| formula | system | functional | remark | result |
|---|---|---|---|---|
| bare monoclinic HfO2(-111) | Si atom (in C2H6ClSi; bonded to 2 C and Cl, and to O of the surface) of reacted SiMe2Cl2 (split into C2H6ClSi (on Hf and O) and Cl (on Hf)), coverage 0.76 per nm² | r2SCAN ΔSCF on r2SCAN+rVV10 geometries | not checked against measurements; other products may be lower | core-level Si 2p3/2 binding-energy shift (relative to Si bonded to 2 C and 2 Cl in gaseous SiMe2Cl2) -0.84 eV; initial-state part of the Si 2p3/2 shift (relative to Si bonded to 2 C and 2 Cl in gaseous SiMe2Cl2) 0.18 eV; final-state (screening) part of the Si 2p3/2 shift (relative to Si bonded to 2 C and 2 Cl in gaseous SiMe2Cl2) -1.02 eV |
| pristine Cu2O(111) | Si atom (in SiH3; bonded to 3 H, and to O and Cu of the surface) of reacted SiH4 (split into SiH3 (on Cu and O) and H (on Cu)), coverage 0.81 × 10¹⁴ cm⁻² | PBEsol ΔSCF on r2SCAN+rVV10 geometries | not checked against measurements; another termination may be more stable; the surface is metastable, as it has a lower form; includes a rearrangement of the slab; other products may be lower | ΔBE(Si 2p3/2) vs. gas-phase SiH4 (reference Si bonded to 4 H) -0.83 eV |
| clean (100) facet of the cubic polymorph of TaN (distorted structure) | Si atom (in SiH; bonded to H, and to N and 2 Ta of the surface) of reacted SiH3 (split into SiH (on N and Ta) and 2 × H (on Ta)), coverage 0.65 × 10¹⁴ cm⁻² | r2SCAN ΔSCF on r2SCAN+rVV10 geometries | not checked against measurements; the thin slab distorts; the surface is metastable, as it has a lower form; the slab is probably too thin, so it may be 0.4 eV off; other products may be lower | Si 2p3/2 BE shift from Si with 4 bonded H neighbors in SiH4 vapor (WF of the adsorbate-free surface added) -4.17 eV; silicon 2p3/2 chemical shift (initial-state part, relative to silicon bonded to 4 H in SiH4 vapour, after adding the work function of the surface without adsorbates) -0.60 eV; final-state (FS) term of the Si 2p3/2 CLS (ref. Si bound to 4 H in SiH4 gas, adsorbate-free surface WF added) -3.57 eV |
| F/AlN(0001) at θ = 0.75 F per surface Al | Si atom (in C3H9Si; bonded to 3 C, and to F of the surface) of reacted SiMe3Cl (split into C3H9Si (on F) and Cl (on Al)), coverage 1.00 × 10¹⁴ cm⁻² | PBEsol ΔSCF on r2SCAN+rVV10 geometries | not checked against measurements; the slab has an unscreened polarization field; other products may be lower | ΔE_B(Si 2p3/2) relative to Si bound to one Cl and 3 C in gaseous (CH3)3SiCl 0.23 eV |
| bare Ta(110) | Si atom (in ClSi; bonded to Cl, and to 4 Ta of the surface) of reacted SiHCl3 (split into ClSi (on Ta), H (on Ta) and 2 × Cl (on Ta)), coverage 0.81 per nm² | PBEsol ΔSCF on r2SCAN+rVV10 geometries | not checked against measurements; other products may be lower | ΔBE(Si 2p3/2) vs. Si bonded to H and 3 Cl in SiHCl3(g) (adsorbate-free surface work function added) -5.38 eV |
| Al2O3(0001) (α phase, hydroxylated, terminal OH: 5.1 nm⁻², bridging OH: 5.1 nm⁻²) | Si atom (in ClH2Si; bonded to 2 H and Cl, and to O of the surface) of reacted SiH2Cl2 (split into ClH3OSi (with OH from the slab, with no bond to the surface) and Cl (on Al)), coverage 0.73 × 10¹⁴ cm⁻² | r2SCAN ΔSCF on r2SCAN+rVV10 geometries | not checked against measurements; other products may be lower | binding-energy shift ΔE_B of the Si 2p3/2 level from that of Si bound to 2 H and 2 Cl in gaseous SiH2Cl2 -1.40 eV; ΔE_initial(Si 2p3/2) relative to Si bonded to 2 H and 2 Cl in SiH2Cl2(g) -0.65 eV; Si 2p3/2 binding energy shift due to final-state effects (reference: Si attached to 2 H and 2 Cl in an isolated SiH2Cl2 molecule) -0.75 eV |
| bare Rh(111) | Si atom (in SiH; bonded to H, and to 3 Rh of the surface) of the adsorbed product of the step SiH2Cl* → SiH2* + Cl* (earlier: SiH2Cl2 dissociates at its bond to Cl), coverage 1.01 per nm² | r2SCAN ΔSCF on r2SCAN+rVV10 geometries | not checked against measurements; the product may have lower forms | Si 2p3/2 CLS (reference: Si bonded to 2 H and 2 Cl in SiH2Cl2 gas, adsorbate-free surface WF added) -4.68 eV; initial-state ΔBE of Si 2p3/2 (reference: Si bonded to 2 H and 2 Cl in SiH2Cl2 vapor, work function of the adsorbate-free surface added) -0.92 eV; final-state (screening) part of the Si 2p3/2 shift (relative to Si bonded to 2 H and 2 Cl in gaseous SiH2Cl2, after adding the adsorbate-free surface's work function) -3.76 eV |
| bare Ge(100), with buckled dimers (p(2×2)) | Si atom (in Cl5Si2; bonded to 2 Cl and Si, and to Ge of the surface) of reacted Si2Cl6 (split into Cl5Si2 (on Ge) and Cl (on Ge)), coverage 0.78 per nm² | HSE06 ΔSCF on r2SCAN+rVV10 geometries | not checked against measurements; other products may be lower | ΔE_B(Si 2p3/2) relative to Si coordinated by 3 Cl and one Si in Si2Cl6 gas -2.80 eV |
| Si(100)-(2×1), with one NH2 and one H on each dimer, and every NH2 on the same side of the row | Si atom (in SiH3; bonded to 3 H, and to Si of the surface) of reacted Si2H6 (split into H5NSi (with NH2 from the slab, with no bond to the surface) and SiH3 (on Si)), coverage 0.85 per nm² | HSE06 ΔSCF on r2SCAN+rVV10 geometries | not checked against measurements; other products may be lower | ΔE_B(Si 2p3/2) relative to Si coordinated by 3 H and one Si in Si2H6 gas -2.30 eV |
| pristine In0.5Ga0.5As(110) | Si atom (in Cl3Si; bonded to 3 Cl, and to As of the surface) of reacted SiCl4 (split into Cl3Si (on As) and Cl (on Ga)), coverage 0.69 × 10¹⁴ cm⁻² | HSE06 ΔSCF on r2SCAN+rVV10 geometries | not checked against measurements; the alloy is an ordered stand-in; other products may be lower | ΔBE(Si 2p3/2) vs. gas-phase SiCl4 (reference Si bonded to 4 Cl) -2.51 eV |
| bixbyite Y2O3(111) fluorinated to 3.1 bridge-bonded F atoms nm⁻² | Si atom (in C3H9Si; bonded to 3 C, and to O of the surface) of reacted SiMe3Cl (split into C3H9Si (on O) and Cl (on Y)), coverage 0.52 × 10¹⁴ cm⁻² | PBEsol ΔSCF on r2SCAN+rVV10 geometries | not checked against measurements; other products may be lower | ΔE_B(Si 2p3/2) relative to Si bound to one Cl and 3 C in gaseous (CH3)3SiCl -1.08 eV |
| hydroxylated wurtzite ZnO(0001), with 5.6 bridging OH per nm² | Si atom (bonded to N and 3 C) of intact adsorbed SiMe3(NMe2), coverage 0.92 per nm² | PBEsol ΔSCF on r2SCAN+rVV10 geometries | not checked against measurements; the slab has an unscreened polarization field; a bond of the surface opens | E_B(Si 2p3/2) − E_B(Si 2p3/2, Si bonded to N and 3 C in SiMe3(NMe2) gas) -1.05 eV |